Simulation summary

formula, symmetry, case, theory, remark, result
BeAl2SiN4, No. 82, "temperature: 300, grain: 20, mass of: Be, mass: 27.0", "Boltzmann equation in r²SCAN, with Be's mass set to 27", -, "directionally averaged κL at room temperature from the r2SCAN phonon BTE with one element's mass altered 82.15 W/(m·K); r2SCAN Boltzmann-transport lattice thermal conductivity κl along the best-conducting direction at room temperature after mass substitution on one element 84.82 W/(m·K); smallest principal component of the lattice thermal conductivity tensor at room temperature from the Boltzmann transport equation with r²SCAN and a modified mass for one element 76.81 W/(m·K); κL,max/κL,min at room temperature (r²SCAN, BTE, mass of one element modified) 1.10; mean phonon thermal conductivity of the isotopically pure crystal at room temperature from the Boltzmann transport equation in r2SCAN, with the mass of one element altered 82.55 W/(m·K); average frequency-normalised phonon broadening at room temperature from Boltzmann transport in r2SCAN with a modified mass for one element 0.30 %"
ordered Ga0.5Al0.5F3, No. 148, "temperature: 300, mass of: Ga, mass: 27.0", "Boltzmann equation in r²SCAN, with Ga's mass set to 27", -, "directionally averaged κL at room temperature from the r2SCAN phonon BTE with one element's mass altered 14.76 W/(m·K); r2SCAN Boltzmann-transport lattice thermal conductivity κl along the best-conducting direction at room temperature after mass substitution on one element 18.75 W/(m·K); smallest principal component of the lattice thermal conductivity tensor at room temperature from the Boltzmann transport equation with r²SCAN and a modified mass for one element 12.76 W/(m·K); κL,max/κL,min at room temperature (r²SCAN, BTE, mass of one element modified) 1.47; mean phonon thermal conductivity of the isotopically pure crystal at room temperature from the Boltzmann transport equation in r2SCAN, with the mass of one element altered 14.77 W/(m·K); average frequency-normalised phonon broadening at room temperature from Boltzmann transport in r2SCAN with a modified mass for one element 1.25 %"
ZnHfN2, P3m1, "temperature: 300, grain: 20, mass of: Hf, mass: 91.2", "Boltzmann equation in r²SCAN, with Hf's mass set to 91.2", -, "directionally averaged κL at room temperature from the r2SCAN phonon BTE with one element's mass altered 9.26 W/(m·K); r2SCAN Boltzmann-transport lattice thermal conductivity κl along the best-conducting direction at room temperature after mass substitution on one element 10.01 W/(m·K); smallest principal component of the lattice thermal conductivity tensor at room temperature from the Boltzmann transport equation with r²SCAN and a modified mass for one element 7.76 W/(m·K); κL,max/κL,min at room temperature (r²SCAN, BTE, mass of one element modified) 1.29; mean phonon thermal conductivity of the isotopically pure crystal at room temperature from the Boltzmann transport equation in r2SCAN, with the mass of one element altered 9.39 W/(m·K); average frequency-normalised phonon broadening at room temperature from Boltzmann transport in r2SCAN with a modified mass for one element 3.36 %"
WS2, P63/mmc, "temperature: 300, mass of: W, mass: 96.0", "Boltzmann equation in r²SCAN+rVV10, with W's mass set to 96", relaxed again to a volume 8% larger than its try's, "directionally averaged κL at room temperature from the r2SCAN phonon BTE with one element's mass altered 93.74 W/(m·K); r2SCAN Boltzmann-transport lattice thermal conductivity κl along the best-conducting direction at room temperature after mass substitution on one element 138.31 W/(m·K); smallest principal component of the lattice thermal conductivity tensor at room temperature from the Boltzmann transport equation with r²SCAN and a modified mass for one element 4.62 W/(m·K); κL,max/κL,min at room temperature (r²SCAN, BTE, mass of one element modified) 29.97; mean phonon thermal conductivity of the isotopically pure crystal at room temperature from the Boltzmann transport equation in r2SCAN, with the mass of one element altered 98.49 W/(m·K); average frequency-normalised phonon broadening at room temperature from Boltzmann transport in r2SCAN with a modified mass for one element 0.17 %"
BaCu2O4, No. 65, "temperature: 300, mass of: Ba, mass: 300.0", "Boltzmann equation in r²SCAN, with Ba's mass set to 300", -, "directionally averaged κL at room temperature from the r2SCAN phonon BTE with one element's mass altered 11.88 W/(m·K); r2SCAN Boltzmann-transport lattice thermal conductivity κl along the best-conducting direction at room temperature after mass substitution on one element 26.75 W/(m·K); smallest principal component of the lattice thermal conductivity tensor at room temperature from the Boltzmann transport equation with r²SCAN and a modified mass for one element 4.10 W/(m·K); κL,max/κL,min at room temperature (r²SCAN, BTE, mass of one element modified) 6.52; mean phonon thermal conductivity of the isotopically pure crystal at room temperature from the Boltzmann transport equation in r2SCAN, with the mass of one element altered 12.04 W/(m·K); average frequency-normalised phonon broadening at room temperature from Boltzmann transport in r2SCAN with a modified mass for one element 1.54 %"
LaAcAl2O6, Fm-3m, "temperature: 300, mass of: Ac, mass: 138.9", "Boltzmann equation in r²SCAN, with Ac's mass set to 138.9", -, "directionally averaged κL at room temperature from the r2SCAN phonon BTE with one element's mass altered 9.79 W/(m·K); r2SCAN Boltzmann-transport lattice thermal conductivity κl along the best-conducting direction at room temperature after mass substitution on one element 9.79 W/(m·K); smallest principal component of the lattice thermal conductivity tensor at room temperature from the Boltzmann transport equation with r²SCAN and a modified mass for one element 9.79 W/(m·K); κL,max/κL,min at room temperature (r²SCAN, BTE, mass of one element modified) 1.00; mean phonon thermal conductivity of the isotopically pure crystal at room temperature from the Boltzmann transport equation in r2SCAN, with the mass of one element altered 9.80 W/(m·K); average frequency-normalised phonon broadening at room temperature from Boltzmann transport in r2SCAN with a modified mass for one element 2.20 %"
GaAlS3, Cc, "temperature: 300, mass of: Ga, mass: 178.5", "Boltzmann equation in r²SCAN, with Ga's mass set to 178.5", -, "directionally averaged κL at room temperature from the r2SCAN phonon BTE with one element's mass altered 7.80 W/(m·K); r2SCAN Boltzmann-transport lattice thermal conductivity κl along the best-conducting direction at room temperature after mass substitution on one element 10.70 W/(m·K); smallest principal component of the lattice thermal conductivity tensor at room temperature from the Boltzmann transport equation with r²SCAN and a modified mass for one element 6.14 W/(m·K); κL,max/κL,min at room temperature (r²SCAN, BTE, mass of one element modified) 1.74; mean phonon thermal conductivity of the isotopically pure crystal at room temperature from the Boltzmann transport equation in r2SCAN, with the mass of one element altered 7.94 W/(m·K); average frequency-normalised phonon broadening at room temperature from Boltzmann transport in r2SCAN with a modified mass for one element 1.04 %"
ordered ZnSn0.5Si0.5P2, No. 82, "temperature: 300, mass of: Si, mass: 74.0", "Boltzmann equation in r²SCAN, with Si's mass set to 74", -, "directionally averaged κL at room temperature from the r2SCAN phonon BTE with one element's mass altered 32.06 W/(m·K); r2SCAN Boltzmann-transport lattice thermal conductivity κl along the best-conducting direction at room temperature after mass substitution on one element 32.69 W/(m·K); smallest principal component of the lattice thermal conductivity tensor at room temperature from the Boltzmann transport equation with r²SCAN and a modified mass for one element 30.79 W/(m·K); κL,max/κL,min at room temperature (r²SCAN, BTE, mass of one element modified) 1.06; mean phonon thermal conductivity of the isotopically pure crystal at room temperature from the Boltzmann transport equation in r2SCAN, with the mass of one element altered 34.27 W/(m·K); average frequency-normalised phonon broadening at room temperature from Boltzmann transport in r2SCAN with a modified mass for one element 0.79 %"
Be2SiO4, No. 122, "temperature: 300, mass of: Be, mass: 24.3", "Boltzmann equation in r²SCAN, with Be's mass set to 24.3", -, "directionally averaged κL at room temperature from the r2SCAN phonon BTE with one element's mass altered 53.96 W/(m·K); r2SCAN Boltzmann-transport lattice thermal conductivity κl along the best-conducting direction at room temperature after mass substitution on one element 54.86 W/(m·K); smallest principal component of the lattice thermal conductivity tensor at room temperature from the Boltzmann transport equation with r²SCAN and a modified mass for one element 52.17 W/(m·K); κL,max/κL,min at room temperature (r²SCAN, BTE, mass of one element modified) 1.05; mean phonon thermal conductivity of the isotopically pure crystal at room temperature from the Boltzmann transport equation in r2SCAN, with the mass of one element altered 54.18 W/(m·K); average frequency-normalised phonon broadening at room temperature from Boltzmann transport in r2SCAN with a modified mass for one element 0.47 %"
Be2Si2C3, No. 119, "temperature: 300, grain: 20, mass of: Be, mass: 14.0", "Boltzmann equation in r²SCAN+rVV10, with Be's mass set to 14", -, "directionally averaged κL at room temperature from the r2SCAN phonon BTE with one element's mass altered 64.13 W/(m·K); r2SCAN Boltzmann-transport lattice thermal conductivity κl along the best-conducting direction at room temperature after mass substitution on one element 70.99 W/(m·K); smallest principal component of the lattice thermal conductivity tensor at room temperature from the Boltzmann transport equation with r²SCAN and a modified mass for one element 50.41 W/(m·K); κL,max/κL,min at room temperature (r²SCAN, BTE, mass of one element modified) 1.41; mean phonon thermal conductivity of the isotopically pure crystal at room temperature from the Boltzmann transport equation in r2SCAN, with the mass of one element altered 65.24 W/(m·K); average frequency-normalised phonon broadening at room temperature from Boltzmann transport in r2SCAN with a modified mass for one element 0.75 %"
zinc-blende AlSb, -, "temperature: 300, mass of: Sb, mass: 209.0", "Boltzmann equation in r²SCAN+rVV10, with Sb's mass set to 209", -, "directionally averaged κL at room temperature from the r2SCAN phonon BTE with one element's mass altered 45.58 W/(m·K); r2SCAN Boltzmann-transport lattice thermal conductivity κl along the best-conducting direction at room temperature after mass substitution on one element 45.58 W/(m·K); smallest principal component of the lattice thermal conductivity tensor at room temperature from the Boltzmann transport equation with r²SCAN and a modified mass for one element 45.58 W/(m·K); κL,max/κL,min at room temperature (r²SCAN, BTE, mass of one element modified) 1.00; mean phonon thermal conductivity of the isotopically pure crystal at room temperature from the Boltzmann transport equation in r2SCAN, with the mass of one element altered 48.68 W/(m·K); average frequency-normalised phonon broadening at room temperature from Boltzmann transport in r2SCAN with a modified mass for one element 0.20 %"
Nb2SiTe4, P21/c, "temperature: 300, mass of: Si, mass: 118.7", "Boltzmann equation in r²SCAN+rVV10, with Si's mass set to 118.7", -, "directionally averaged κL at room temperature from the r2SCAN phonon BTE with one element's mass altered 9.88 W/(m·K); r2SCAN Boltzmann-transport lattice thermal conductivity κl along the best-conducting direction at room temperature after mass substitution on one element 14.94 W/(m·K); smallest principal component of the lattice thermal conductivity tensor at room temperature from the Boltzmann transport equation with r²SCAN and a modified mass for one element 1.55 W/(m·K); κL,max/κL,min at room temperature (r²SCAN, BTE, mass of one element modified) 9.61; mean phonon thermal conductivity of the isotopically pure crystal at room temperature from the Boltzmann transport equation in r2SCAN, with the mass of one element altered 10.05 W/(m·K); average frequency-normalised phonon broadening at room temperature from Boltzmann transport in r2SCAN with a modified mass for one element 0.85 %"
Zn2Pt2GeO8, C2/m, "temperature: 300, mass of: Pt, mass: 73.0", "Boltzmann equation in r²SCAN, with Pt's mass set to 73", -, "directionally averaged κL at room temperature from the r2SCAN phonon BTE with one element's mass altered 22.20 W/(m·K); r2SCAN Boltzmann-transport lattice thermal conductivity κl along the best-conducting direction at room temperature after mass substitution on one element 29.96 W/(m·K); smallest principal component of the lattice thermal conductivity tensor at room temperature from the Boltzmann transport equation with r²SCAN and a modified mass for one element 8.47 W/(m·K); κL,max/κL,min at room temperature (r²SCAN, BTE, mass of one element modified) 3.54; mean phonon thermal conductivity of the isotopically pure crystal at room temperature from the Boltzmann transport equation in r2SCAN, with the mass of one element altered 22.65 W/(m·K); average frequency-normalised phonon broadening at room temperature from Boltzmann transport in r2SCAN with a modified mass for one element 1.10 %"
CuBO2, No. 119, "temperature: 300, mass of: B, mass: 27.0", "Boltzmann equation in r²SCAN, with B's mass set to 27", -, "directionally averaged κL at room temperature from the r2SCAN phonon BTE with one element's mass altered 84.80 W/(m·K); r2SCAN Boltzmann-transport lattice thermal conductivity κl along the best-conducting direction at room temperature after mass substitution on one element 97.84 W/(m·K); smallest principal component of the lattice thermal conductivity tensor at room temperature from the Boltzmann transport equation with r²SCAN and a modified mass for one element 58.73 W/(m·K); κL,max/κL,min at room temperature (r²SCAN, BTE, mass of one element modified) 1.67; mean phonon thermal conductivity of the isotopically pure crystal at room temperature from the Boltzmann transport equation in r2SCAN, with the mass of one element altered 93.13 W/(m·K); average frequency-normalised phonon broadening at room temperature from Boltzmann transport in r2SCAN with a modified mass for one element 0.59 %"
Zn2MnO3, No. 36, "temperature: 300, mass of: Mn, mass: 65.4", "Boltzmann equation in r²SCAN, with Mn's mass set to 65.4", without scattering by spins, "directionally averaged κL at room temperature from the r2SCAN phonon BTE with one element's mass altered 17.43 W/(m·K); r2SCAN Boltzmann-transport lattice thermal conductivity κl along the best-conducting direction at room temperature after mass substitution on one element 20.56 W/(m·K); smallest principal component of the lattice thermal conductivity tensor at room temperature from the Boltzmann transport equation with r²SCAN and a modified mass for one element 15.59 W/(m·K); κL,max/κL,min at room temperature (r²SCAN, BTE, mass of one element modified) 1.32; mean phonon thermal conductivity of the isotopically pure crystal at room temperature from the Boltzmann transport equation in r2SCAN, with the mass of one element altered 18.09 W/(m·K); BTE-calculated LTC along the a axis at room temperature using r2SCAN with one element assigned a different mass 16.14 W/(m·K)"
ZnAl2GeSb4, No. 121, "temperature: 300, mass of: Al, mass: 112.4", "Boltzmann equation in r²SCAN, with Al's mass set to 112.4", -, "directionally averaged κL at room temperature from the r2SCAN phonon BTE with one element's mass altered 18.32 W/(m·K); r2SCAN Boltzmann-transport lattice thermal conductivity κl along the best-conducting direction at room temperature after mass substitution on one element 18.48 W/(m·K); smallest principal component of the lattice thermal conductivity tensor at room temperature from the Boltzmann transport equation with r²SCAN and a modified mass for one element 17.99 W/(m·K); κL,max/κL,min at room temperature (r²SCAN, BTE, mass of one element modified) 1.03; mean phonon thermal conductivity of the isotopically pure crystal at room temperature from the Boltzmann transport equation in r2SCAN, with the mass of one element altered 18.55 W/(m·K); average frequency-normalised phonon broadening at room temperature from Boltzmann transport in r2SCAN with a modified mass for one element 0.67 %"
CuAgP4, No. 4, "temperature: 300, mass of: Ag, mass: 63.5", "Boltzmann equation in r²SCAN, with Ag's mass set to 63.5", -, "directionally averaged κL at room temperature from the r2SCAN phonon BTE with one element's mass altered 0.92 W/(m·K); r2SCAN Boltzmann-transport lattice thermal conductivity κl along the best-conducting direction at room temperature after mass substitution on one element 1.23 W/(m·K); smallest principal component of the lattice thermal conductivity tensor at room temperature from the Boltzmann transport equation with r²SCAN and a modified mass for one element 0.58 W/(m·K); κL,max/κL,min at room temperature (r²SCAN, BTE, mass of one element modified) 2.10; mean phonon thermal conductivity of the isotopically pure crystal at room temperature from the Boltzmann transport equation in r2SCAN, with the mass of one element altered 0.92 W/(m·K); average frequency-normalised phonon broadening at room temperature from Boltzmann transport in r2SCAN with a modified mass for one element 4.20 %"
ordered PtSe0.2S0.8, No. 84, "temperature: 300, mass of: Pt, mass: 106.4", "Boltzmann equation in r²SCAN, with Pt's mass set to 106.4", -, "directionally averaged κL at room temperature from the r2SCAN phonon BTE with one element's mass altered 52.25 W/(m·K); r2SCAN Boltzmann-transport lattice thermal conductivity κl along the best-conducting direction at room temperature after mass substitution on one element 53.87 W/(m·K); smallest principal component of the lattice thermal conductivity tensor at room temperature from the Boltzmann transport equation with r²SCAN and a modified mass for one element 49.00 W/(m·K); κL,max/κL,min at room temperature (r²SCAN, BTE, mass of one element modified) 1.10; mean phonon thermal conductivity of the isotopically pure crystal at room temperature from the Boltzmann transport equation in r2SCAN, with the mass of one element altered 53.51 W/(m·K); average frequency-normalised phonon broadening at room temperature from Boltzmann transport in r2SCAN with a modified mass for one element 0.30 %"
YCuTe2, No. 156, "temperature: 300, mass of: Cu, mass: 107.9", "Boltzmann equation in r²SCAN, with Cu's mass set to 107.9", -, "directionally averaged κL at room temperature from the r2SCAN phonon BTE with one element's mass altered 2.88 W/(m·K); r2SCAN Boltzmann-transport lattice thermal conductivity κl along the best-conducting direction at room temperature after mass substitution on one element 3.12 W/(m·K); smallest principal component of the lattice thermal conductivity tensor at room temperature from the Boltzmann transport equation with r²SCAN and a modified mass for one element 2.42 W/(m·K); κL,max/κL,min at room temperature (r²SCAN, BTE, mass of one element modified) 1.29; mean phonon thermal conductivity of the isotopically pure crystal at room temperature from the Boltzmann transport equation in r2SCAN, with the mass of one element altered 2.90 W/(m·K); average frequency-normalised phonon broadening at room temperature from Boltzmann transport in r2SCAN with a modified mass for one element 2.91 %"
NaLaO2, No. 141, "temperature: 300, mass of: Na, mass: 133.0", "Boltzmann equation in r²SCAN+rVV10, with Na's mass set to 133", -, "directionally averaged κL at room temperature from the r2SCAN phonon BTE with one element's mass altered 3.57 W/(m·K); r2SCAN Boltzmann-transport lattice thermal conductivity κl along the best-conducting direction at room temperature after mass substitution on one element 3.58 W/(m·K); smallest principal component of the lattice thermal conductivity tensor at room temperature from the Boltzmann transport equation with r²SCAN and a modified mass for one element 3.56 W/(m·K); κL,max/κL,min at room temperature (r²SCAN, BTE, mass of one element modified) 1.01; mean phonon thermal conductivity of the isotopically pure crystal at room temperature from the Boltzmann transport equation in r2SCAN, with the mass of one element altered 3.57 W/(m·K); average frequency-normalised phonon broadening at room temperature from Boltzmann transport in r2SCAN with a modified mass for one element 4.80 %"
Cs2RbBi2NbV2O12, No. 15, "temperature: 300, mass of: Rb, mass: 132.9", "Boltzmann equation in r²SCAN, with Rb's mass set to 132.9", -, "directionally averaged κL at room temperature from the r2SCAN phonon BTE with one element's mass altered 0.87 W/(m·K); r2SCAN Boltzmann-transport lattice thermal conductivity κl along the best-conducting direction at room temperature after mass substitution on one element 1.11 W/(m·K); smallest principal component of the lattice thermal conductivity tensor at room temperature from the Boltzmann transport equation with r²SCAN and a modified mass for one element 0.73 W/(m·K); κL,max/κL,min at room temperature (r²SCAN, BTE, mass of one element modified) 1.52; mean phonon thermal conductivity of the isotopically pure crystal at room temperature from the Boltzmann transport equation in r2SCAN, with the mass of one element altered 0.87 W/(m·K); average frequency-normalised phonon broadening at room temperature from Boltzmann transport in r2SCAN with a modified mass for one element 4.65 %"
HfGeO4, Cmmm, "temperature: 300, grain: 20, mass of: Ge, mass: 118.7", "Boltzmann equation in r²SCAN, with Ge's mass set to 118.7", -, "directionally averaged κL at room temperature from the r2SCAN phonon BTE with one element's mass altered 19.87 W/(m·K); r2SCAN Boltzmann-transport lattice thermal conductivity κl along the best-conducting direction at room temperature after mass substitution on one element 23.29 W/(m·K); smallest principal component of the lattice thermal conductivity tensor at room temperature from the Boltzmann transport equation with r²SCAN and a modified mass for one element 15.63 W/(m·K); κL,max/κL,min at room temperature (r²SCAN, BTE, mass of one element modified) 1.49; mean phonon thermal conductivity of the isotopically pure crystal at room temperature from the Boltzmann transport equation in r2SCAN, with the mass of one element altered 20.14 W/(m·K); average frequency-normalised phonon broadening at room temperature from Boltzmann transport in r2SCAN with a modified mass for one element 2.00 %"
ZnPd3O7, No. 148, "temperature: 300, mass of: Zn, mass: 24.3", "Boltzmann equation in r²SCAN, with Zn's mass set to 24.3", -, "directionally averaged κL at room temperature from the r2SCAN phonon BTE with one element's mass altered 48.09 W/(m·K); r2SCAN Boltzmann-transport lattice thermal conductivity κl along the best-conducting direction at room temperature after mass substitution on one element 67.08 W/(m·K); smallest principal component of the lattice thermal conductivity tensor at room temperature from the Boltzmann transport equation with r²SCAN and a modified mass for one element 10.11 W/(m·K); κL,max/κL,min at room temperature (r²SCAN, BTE, mass of one element modified) 6.63; mean phonon thermal conductivity of the isotopically pure crystal at room temperature from the Boltzmann transport equation in r2SCAN, with the mass of one element altered 50.22 W/(m·K); average frequency-normalised phonon broadening at room temperature from Boltzmann transport in r2SCAN with a modified mass for one element 0.60 %"
Ba3GaN3, No. 176, "temperature: 300, mass of: Ba, mass: 226.0", "Boltzmann equation in r²SCAN, with Ba's mass set to 226", -, "directionally averaged κL at room temperature from the r2SCAN phonon BTE with one element's mass altered 2.20 W/(m·K); r2SCAN Boltzmann-transport lattice thermal conductivity κl along the best-conducting direction at room temperature after mass substitution on one element 3.10 W/(m·K); smallest principal component of the lattice thermal conductivity tensor at room temperature from the Boltzmann transport equation with r²SCAN and a modified mass for one element 1.75 W/(m·K); κL,max/κL,min at room temperature (r²SCAN, BTE, mass of one element modified) 1.77; mean phonon thermal conductivity of the isotopically pure crystal at room temperature from the Boltzmann transport equation in r2SCAN, with the mass of one element altered 2.21 W/(m·K); average frequency-normalised phonon broadening at room temperature from Boltzmann transport in r2SCAN with a modified mass for one element 2.79 %"
In2AsP, I-42d, "temperature: 300, mass of: As, mass: 121.8", "Boltzmann equation in r²SCAN, with As's mass set to 121.8", -, "directionally averaged κL at room temperature from the r2SCAN phonon BTE with one element's mass altered 17.40 W/(m·K); r2SCAN Boltzmann-transport lattice thermal conductivity κl along the best-conducting direction at room temperature after mass substitution on one element 17.61 W/(m·K); smallest principal component of the lattice thermal conductivity tensor at room temperature from the Boltzmann transport equation with r²SCAN and a modified mass for one element 17.00 W/(m·K); κL,max/κL,min at room temperature (r²SCAN, BTE, mass of one element modified) 1.04; mean phonon thermal conductivity of the isotopically pure crystal at room temperature from the Boltzmann transport equation in r2SCAN, with the mass of one element altered 17.43 W/(m·K); average frequency-normalised phonon broadening at room temperature from Boltzmann transport in r2SCAN with a modified mass for one element 0.50 %"
BaSiO3, P63/mmc, "temperature: 300, mass of: Si, mass: 58.7", "Boltzmann equation in r²SCAN, with Si's mass set to 58.7", -, "directionally averaged κL at room temperature from the r2SCAN phonon BTE with one element's mass altered 14.57 W/(m·K); r2SCAN Boltzmann-transport lattice thermal conductivity κl along the best-conducting direction at room temperature after mass substitution on one element 36.30 W/(m·K); smallest principal component of the lattice thermal conductivity tensor at room temperature from the Boltzmann transport equation with r²SCAN and a modified mass for one element 3.70 W/(m·K); κL,max/κL,min at room temperature (r²SCAN, BTE, mass of one element modified) 9.81; mean phonon thermal conductivity of the isotopically pure crystal at room temperature from the Boltzmann transport equation in r2SCAN, with the mass of one element altered 15.13 W/(m·K); average frequency-normalised phonon broadening at room temperature from Boltzmann transport in r2SCAN with a modified mass for one element 2.51 %"
BeGeN2, No. 33, "temperature: 300, mass of: Be, mass: 72.6", "Boltzmann equation in r²SCAN, with Be's mass set to 72.6", -, "directionally averaged κL at room temperature from the r2SCAN phonon BTE with one element's mass altered 55.43 W/(m·K); r2SCAN Boltzmann-transport lattice thermal conductivity κl along the best-conducting direction at room temperature after mass substitution on one element 56.42 W/(m·K); smallest principal component of the lattice thermal conductivity tensor at room temperature from the Boltzmann transport equation with r²SCAN and a modified mass for one element 53.51 W/(m·K); κL,max/κL,min at room temperature (r²SCAN, BTE, mass of one element modified) 1.05; mean phonon thermal conductivity of the isotopically pure crystal at room temperature from the Boltzmann transport equation in r2SCAN, with the mass of one element altered 57.77 W/(m·K); average frequency-normalised phonon broadening at room temperature from Boltzmann transport in r2SCAN with a modified mass for one element 0.51 %"
Mg2GaNbO6, No. 146, "temperature: 300, mass of: Ga, mass: 27.0", "Boltzmann equation in r²SCAN, with Ga's mass set to 27", -, "directionally averaged κL at room temperature from the r2SCAN phonon BTE with one element's mass altered 5.19 W/(m·K); r2SCAN Boltzmann-transport lattice thermal conductivity κl along the best-conducting direction at room temperature after mass substitution on one element 5.31 W/(m·K); smallest principal component of the lattice thermal conductivity tensor at room temperature from the Boltzmann transport equation with r²SCAN and a modified mass for one element 4.94 W/(m·K); κL,max/κL,min at room temperature (r²SCAN, BTE, mass of one element modified) 1.08; mean phonon thermal conductivity of the isotopically pure crystal at room temperature from the Boltzmann transport equation in r2SCAN, with the mass of one element altered 5.20 W/(m·K); average frequency-normalised phonon broadening at room temperature from Boltzmann transport in r2SCAN with a modified mass for one element 2.90 %"
LiTmMgS3, No. 44, "temperature: 300, mass of: Li, mass: 23.0", "Boltzmann equation in r²SCAN+rVV10, with Li's mass set to 23", -, "directionally averaged κL at room temperature from the r2SCAN phonon BTE with one element's mass altered 2.99 W/(m·K); r2SCAN Boltzmann-transport lattice thermal conductivity κl along the best-conducting direction at room temperature after mass substitution on one element 3.54 W/(m·K); smallest principal component of the lattice thermal conductivity tensor at room temperature from the Boltzmann transport equation with r²SCAN and a modified mass for one element 1.95 W/(m·K); κL,max/κL,min at room temperature (r²SCAN, BTE, mass of one element modified) 1.82; mean phonon thermal conductivity of the isotopically pure crystal at room temperature from the Boltzmann transport equation in r2SCAN, with the mass of one element altered 3.01 W/(m·K); average frequency-normalised phonon broadening at room temperature from Boltzmann transport in r2SCAN with a modified mass for one element 5.03 %"
HgBeSe2, No. 122, "temperature: 300, mass of: Hg, mass: 63.5", "Boltzmann equation in r²SCAN, with Hg's mass set to 63.5", -, "directionally averaged κL at room temperature from the r2SCAN phonon BTE with one element's mass altered 2.95 W/(m·K); r2SCAN Boltzmann-transport lattice thermal conductivity κl along the best-conducting direction at room temperature after mass substitution on one element 3.09 W/(m·K); smallest principal component of the lattice thermal conductivity tensor at room temperature from the Boltzmann transport equation with r²SCAN and a modified mass for one element 2.66 W/(m·K); κL,max/κL,min at room temperature (r²SCAN, BTE, mass of one element modified) 1.16; mean phonon thermal conductivity of the isotopically pure crystal at room temperature from the Boltzmann transport equation in r2SCAN, with the mass of one element altered 2.97 W/(m·K); average frequency-normalised phonon broadening at room temperature from Boltzmann transport in r2SCAN with a modified mass for one element 2.78 %"
ordered SiTe0.5S1.5, No. 5, "temperature: 300, mass of: Te, mass: 32.1", "Boltzmann equation in r²SCAN+rVV10, with Te's mass set to 32.1", -, "directionally averaged κL at room temperature from the r2SCAN phonon BTE with one element's mass altered 10.22 W/(m·K); r2SCAN Boltzmann-transport lattice thermal conductivity κl along the best-conducting direction at room temperature after mass substitution on one element 12.39 W/(m·K); smallest principal component of the lattice thermal conductivity tensor at room temperature from the Boltzmann transport equation with r²SCAN and a modified mass for one element 8.81 W/(m·K); κL,max/κL,min at room temperature (r²SCAN, BTE, mass of one element modified) 1.41; mean phonon thermal conductivity of the isotopically pure crystal at room temperature from the Boltzmann transport equation in r2SCAN, with the mass of one element altered 10.40 W/(m·K); average frequency-normalised phonon broadening at room temperature from Boltzmann transport in r2SCAN with a modified mass for one element 0.65 %"
stannite-type Cu2CdSiTe4, -, "temperature: 300, mass of: Cd, mass: 52.0", "Boltzmann equation in r²SCAN, with Cd's mass set to 52", -, "directionally averaged κL at room temperature from the r2SCAN phonon BTE with one element's mass altered 5.77 W/(m·K); r2SCAN Boltzmann-transport lattice thermal conductivity κl along the best-conducting direction at room temperature after mass substitution on one element 6.21 W/(m·K); smallest principal component of the lattice thermal conductivity tensor at room temperature from the Boltzmann transport equation with r²SCAN and a modified mass for one element 4.89 W/(m·K); κL,max/κL,min at room temperature (r²SCAN, BTE, mass of one element modified) 1.27; mean phonon thermal conductivity of the isotopically pure crystal at room temperature from the Boltzmann transport equation in r2SCAN, with the mass of one element altered 5.87 W/(m·K); average frequency-normalised phonon broadening at room temperature from Boltzmann transport in r2SCAN with a modified mass for one element 1.35 %"